According to ωB97X-D3(BJ), the gas-phase abstraction Ru(EtCp)2 + CH3 → Ru(cyclo[C(CH2CH2)CHCHCHCH])(EtCp) + CH4 has a q_Hirshfeld(Ru) in product 1 of 0.29 e, a C-H distance (new bond, second product) of 1.10 Å, a Mayer bond order between the newly bonded C and H atoms in the second product of 1.00 and a Hirshfeld charge of the carbon atom in the second product of -0.17 e.
At the r2SCAN+rVV10//PBE0-D3(BJ) level, the gas-phase reaction SiCl3OCH(CH2N(CH3)2)(CH3) → CH3CHCHN(CH3)CH3 + SiCl3OH (remark: the same calculation in ωB97M-V missed its lab check on main-group barriers) shows a ΔH‡_298 (single step) of 211.2 kJ mol⁻¹.
At the HSE06 ΔSCF on r2SCAN geometries level, an O atom (neighbours Ga at 1.82 Å (which has 3 O), Ga at 1.89 Å (4 O), In at 2.22 Å (5 O); 2.98 Å from the defect) at an O vacancy (charge +2; the missing O was bonded to 1 Ga and 2 Zn; nearest metals Ga at 2.5 Å, Zn at 2.8 Å, Zn at 2.9 Å, In at 3.0 Å and Ga at 3.7 Å) in reduced-density amorphous InGaZnO4 (ρ = 4.75 g cm⁻³) (remark: not checked against measurements; a learned potential made the glass; without the cell's charged background, about 0.2 eV higher per unit of positive charge) shows an O 1s BE shift vs. mean O BE of the defect-free film of 1.13 eV.
According to rev-vdW-DF2, substitutional P at the Ti site 4.2 Å below the Al-terminated γ-TiAl(110) surface ((hkl) based on the 4-atom cell) has a height h of P above the top atoms of the bare surface of -4.20 Å, an off-site displacement of P of 0.05 Å, a distance between P and the closest Ti atom of 2.49 Å, a distance between P and the closest Al atom of 2.86 Å, a Bader net atomic charge Q(P) of -1.54 e and a maximum host-atom displacement Δr_max of 0.38 Å.
At the B3LYP-D4/C-PCM level, the second intermediate in the aqueous cleavage of the Si-O bond of Si(OH)2-O in the ring Si(OH)2O(SiH2O) (a cluster model of strained SiO2) by acid hydrolysis with H3O⁺ (3 further explicit waters, etchant at 1 mol/L, associative path; at this point: adduct) shows a Si–O(leaving group) distance of 1.695 Å.
According to PBEsol on HSE06 geometries, Cu(Hf) in HZO (HfZrO4) (Pc) (polar orthorhombic phase, Hf and Zr in alternate (001) planes, charge 0, spin 3/2, about C1 symmetry, nucleus: O with 1 Cu at 2.01 Å, 1 Hf at 2.04 Å and 1 Zr at 2.16 Å, 2.01 Å from the atom with the most spin) (remark: a lower, rearranged state exists) has a ¹⁷O isotropic hyperfine coupling constant of -18.5 MHz, an anisotropic ¹⁷O hyperfine coupling constant b (A∥ = a + 2b) of -8.32 MHz, a quadrupolar coupling constant χ of oxygen-17 of -3.73 MHz and an atomic spin population (Voronoi partitioning) of 0.254 electrons.
According to r2SCAN+rVV10, the reaction Si-O + HF → Si-F + H-O of one molecule with one Si-O bond in amorphous SiO2 with one OH group to six Si (modelled as Si36O75H6) (at one 1.61 Å bond picked for a low transition state, with the attacked Si bonded to 4 O, and the leaving O to 2 Si at an angle of 130° to the bond, before the molecule comes) (remark: the glass is a bond-switching model) has a net Bader charge of the silicon atom under attack of 3.26 e and a Bader effective charge of the departing O atom of -1.63 e.
According to DFT-r2SCAN, interstitial F in monoclinic ZrO2 (P21/c) (net spin 2 μB at charge +1 and 1 μB at charge 0, in a metastable form at charge 0) (remark: the same atoms are lower as another defect) has a mass-weighted displacement ΔQ between charge states +1 and 0 of 2.69 amu^½ Å and a peak atomic displacement for the +1/0 charge-state pair of 0.35 Å.
At the detailed balance with unit sticking on optB88-vdW//rev-vdW-DF2 level, AlHCl2 adsorbed on Al-terminated θ-CuAl2(001) (remark: the same calculation in rev-vdW-DF2 missed its lab check on binding energies) shows a lg(k_des/s⁻¹) at T = 200 °C of -1.2, a lg(k_des/s⁻¹) at T = 300 °C of 1.9 and a lg(k_des/s⁻¹) at T = 400 °C of 4.1.
According to r2SCAN+rVV10, Lu-doped wurtzite GaN with Lu on 33.3% of cation sites ((0001) growth plane, -1% biaxial strain, disorder represented by a single quasi-random Ga32Lu16N48 supercell) (remark: not checked against measurements) has a piezoelectric coupling coefficient kt^2 of 7.3 %.
At the rev-vdW-DF2//r2SCAN+rVV10 level, the reaction Ru(tmm)(CO)3 → C7H5O3Ru* + H* (by C-H scission; Ru(tmm)(CO)3 = tricarbonyl(trimethylenemethane)ruthenium) at a full inhibitor layer of ethanol (bound by EtOH → C2H5O* + ½ H2; 4.2 per nm²), less one molecule per cell, on clean Pt(111) surface (simulation cell cross-section 1.67 nm²) (remark: not checked against measurements) shows an apparent activation energy relative to the separated reactants of 0.73 eV, an activation energy from the adsorbed state of 1.29 eV, a ΔETS, inhibited minus uninhibited surface, each at its best site of 3.05 eV and an energy of the adsorbed products relative to the separated reactants of 0.29 eV.
According to CCSD(T)//ωB97X-D3(BJ), gaseous Ta(NMe2) (name: (dimethylamido)tantalum) (remark: not checked against measurements) has an E(neutral) − E(anion) with both at the neutral equilibrium geometry of 0.18 eV, an AEA of 0.26 eV and an E(neutral) − E(anion) at the anion's equilibrium geometry of 0.32 eV.
At the r2SCAN-D4/SMD//B3LYP-D4 level, Y–O bond cleavage in Y(OH)2(H2O)-OY(OH)2(H2O) (a cluster model of Y2O3) by H3PO4 in aqueous solution (3 additional explicit H₂O, etchant at 1 mol L⁻¹, path starting with binding of the new group at the metal center) (remark: this method missed its lab check; in ωB97M-V/SMD it lies below a neighboring minimum, so is no barrier from that side; includes the metal's uptake of water; the metal may hold too few waters; forms with a further bridge, which can be much lower, were left out) shows a Gibbs free energy of the second transition state (H transfer) relative to the separated reactants at 25 °C of -150.1 kJ mol⁻¹.
According to rev-vdW-DF2, Ta(CH3)2Cl2* on Si-terminated TaSi2(10-12) (remark: the surface itself rearranges; some starts fell apart, so it may be short-lived) has an adsorbate net charge from Bader charge analysis of -0.68 e, a work-function difference between the surface with and without the adsorbate, one adsorbate per 1.53 nm² of 0.01 eV and a maximum harmonic vibrational wavenumber of the adsorbate of 3018 cm^-1.
According to ωB97M-V//ωB97X-D3(BJ), the gas-phase ion-pair formation e⁻ + Ge(SiH3)3 → Ge(SiH3)2⁻ + SiH3⁺ + e⁻ (remark: not checked against measurements) has a thermodynamic threshold (T = 0 K) of 8.35 eV.
According to B3LYP-D4/C-PCM, the second intermediate in the aqueous cleavage of the Si-C bond of Si(OH)3-C(SiH3)3 (a cluster model of SiC or SiCO) by HF (3 further explicit waters, etchant at 1 mol/L, associative path; at this point: with the bond broken and a new group on the center) has a Si–C(leaving group) distance of 4.751 Å, a d(Si–F) of the new bond of 1.608 Å and an angle of the new bond relative to the bond to the leaving group of 152 °.
At the CCSD(T)//ωB97X-D3(BJ) level, the gas-phase dissociative ionization e⁻ + SnMe(OH) → Sn(OH) + CH3⁺ + 2 e⁻ (remark: not checked against measurements) shows a thermodynamic threshold (T = 0 K) of 12.28 eV.
At the ωB97M-V//r2SCAN+rVV10 level, the reaction SiH2Cl2(g) → SiH2Cl* + Cl* (dissociative adsorption; SiH2Cl goes to the C atom and Cl to the Si atom) at an atom of a step's edge and a top atom bonded to it (bare C and bare Si) on otherwise hydrogen-covered (0001) face of 4H-SiC with bilayer steps (periodic surface cell, 2.62 nm²) (remark: not checked against measurements) shows an adsorption energy before reaction, E(adsorbed) − E(separated) of -0.47 eV and a reaction energy relative to the separated reactants of -2.99 eV.
According to r2SCAN+rVV10, the band of the bend of OH bonded to two Al (one mode per cell) at the reacting site after the step O-H* + SiH3(NSi2H6) → O-SiH3* + disilazane on hydroxylated α-Al2O3(0001) (15.3 bridging OH/nm²) (supercell cross-section 1.4 nm²) (remark: not checked against measurements; the product may have lower forms) has a surface-normal component of the infrared intensity per cell of 4.5 km/mol.
According to r2SCAN + T-matrix and Boltzmann transport, Ru(B) in cubic boron nitride (defects of charge +1 at 1 × 10²⁰ cm⁻³, no scattering by free electrons or holes) (remark: this method missed its lab check on dopants that give free carriers; the defect's scattering is probably a little low) has a lattice thermal conductivity κL at 300 K including only the force-constant perturbation of the defect of 438 W m-1 K-1.
At the optB88-vdW//rev-vdW-DF2 level, the reaction C2H6* → 2 CH3* on Al/Sc-terminated Al3Sc(111) (remark: not checked against measurements) shows an energy change of the surface reaction, each species adsorbed on its own of 0.15 eV.
According to HSE06 on r2SCAN geometries, the Fd-3m silicon host with nitrogen impurities at 3.12% occupancy of the Si site (1.5×10²¹ cm⁻³) (periodic doping, neutral charge state, lattice vectors held at pristine r2SCAN values, 3m symmetry at the dopant, SOC off) (remark: not checked against measurements; another form is close in energy, and other methods may prefer it) has a calculated mean height above the valence band edge of the majority-spin impurity band in the forbidden gap of 0.12 eV, a calculated E_min − E_VBM for the majority-spin impurity band in the gap of 0.00 eV, a calculated E_top − E_VBM of the majority-spin in-gap impurity band of 0.24 eV, an occupied fraction of the impurity-derived majority-spin gap states of 100 %, a N character of the majority-spin in-gap impurity band of 12 % and a projection of the spin-up (majority) in-gap impurity band onto the atoms adjacent to N of 40 %.
According to r2SCAN+rVV10, the etch step H2O2(g) → H2O (near the surface, with no covalent bond to it) + O (on its neighbour Si and the site's own Si), with the surface's Si-Si (the named bond) parted (the first reaction of H2O2 near the Si-Si back bond of (*Si)2SiF2; once the site has reacted with 1 HF) on Si(111):H with one H per top Si (1.15 nm^2 surface supercell) (remark: not checked against measurements) has an E_ads of the reactant prior to reaction (more negative = stronger binding) of -0.33 eV and a reaction energy from the separated reactants to the product of -5.33 eV.
At the RPBE at r2SCAN's lattice level, N on O's site next to Sr on Hf's site in HfO2 (Pca21) (charge 0, at a 3-fold site of O, C1 symmetry) shows a N–O bond length at the defect of 1.406 Å.
At the harmonic transition-state theory on RPBE//rev-vdW-DF2 level, the reaction Ru(C2H5)Cp(CO)2* + O* → Ru(C2H5)(CO)2* + cyclo[CH(O)CHCHCHCH]* on Ru(0001) (remark: only an estimate, as no saddle converged) shows a lg(kf/s⁻¹) at 200 °C, site-normalised, unit coverages of -5.0, a lg(kf/s⁻¹) at 300 °C, site-normalised, unit coverages of -1.6, a lg(kf/s⁻¹) at 400 °C, site-normalised, unit coverages of 0.8 and a log10 of the reverse reaction rate per site in s⁻¹ at unit coverages and 300 °C of -2.3.
According to r2SCAN+rVV10, pseudomorphic W on bare ZrN(100) (1 monolayer) has a work function (WF) of 4.16 eV, a nearest-neighbour distance between first-layer atoms and substrate N atoms of 2.00 Å, a q_Bader per atom (first layer) of -0.05 e, an absolute value of the Hirshfeld-projected spin moment per atom, top layer of 1.37 Bohr magnetons and a d-band center of the top layer relative to the Fermi level of 0.17 eV.
At the r2SCAN + harmonic transition-state theory level, O-vacancy defect near the interface of an amorphous SiO2 film on amorphous InGaZnO4 (0.7 Å into the amorphous InGaZnO4 from interface 2, total charge +2, reaction: H in the O vacancy + H on a nearby anion → the vacancy + H2) (remark: one path at one site in one model; may include a change elsewhere in the stack; only H's modes are counted, with one too many at the saddle; no tunnelling; not checked against measurements) shows a KIE (kH/kD) of the forward reaction at 125 °C of 3.0, a KIE (kH/kD) of the forward reaction at 400 °C of 1.8, a kH/kD for the reverse reaction at 125 °C of 1.7 and a kH/kD for the reverse reaction at 400 °C of 1.4.
At the DFT-HSE06 level, N-decorated O vacancy near the interface of amorphous Al2O3 on amorphous InGaZnO4 (d_int = 2.4 Å (in a-InGaZnO4, from interface #1)) (remark: one site in one model) shows a net magnetic moment (spin only) in charge state 0 of 1 Bohr magnetons, a closest-neighbor bond length of the N atom, to Zn, charge state 0 of 1.941 Å, an IAO charge of the N atom, charge state 0 of -0.81 e and a Hirshfeld spin moment of the N atom carrying the most spin, charge state 0 of 0.79 Bohr magnetons.
At the a collision-limit estimate on CCSD(T)//PBE0-D3(BJ) level, the gas-phase reaction [InH2(OH)]2 → 2 InH2(OH) (remark: not checked against measurements) shows an upper limit of log10 k∞ (k∞ in s⁻¹) at 200 °C of -3.6, an upper limit of log10 k∞ (k∞ in s⁻¹) at 300 °C of 0.2 and an upper limit of log10 k∞ (k∞ in s⁻¹) at 400 °C of 2.9.
According to PBE0-D3(BJ)//ωB97X-D3(BJ), the gas-phase ion-pair formation e⁻ + Ru(acac)(CO) → Ru(acac)⁻ + CO⁺ + e⁻ (acac: acetylacetonato) (remark: not checked against measurements) has a thermodynamic threshold (T = 0 K) of 15.95 eV.
At the DD-RSH-CAM level, Ti(i) in α-tin monoxide (remark: a lower state may be missing; a further charge may be stable; this method missed its lab check) shows a highest stable defect charge state of 2 e and a q_min (lowest stable charge state) of 0.00 e.
At the r2SCAN-D4//ωB97X-D3(BJ) level, gaseous RuH(CO)2 (name: dicarbonylhydridoruthenium) (remark: not checked against measurements) shows a vertical ionization energy of 8.38 eV, an IP_ad of 7.46 eV, an E(neutral) − E(anion) with both at the neutral equilibrium geometry of 1.26 eV, an AEA of 1.84 eV and an E(neutral) − E(anion) at the anion's equilibrium geometry of 2.16 eV.